First-principles data

Formula, Method, Remark, Thermochemical threshold at 0 K [eV]
gas-phase dissociative electron attachment e⁻ + ZnCpEt → ZnEt + Cp⁻, ωB97M-V//ωB97X-D3(BJ), not checked against measurements, 1.28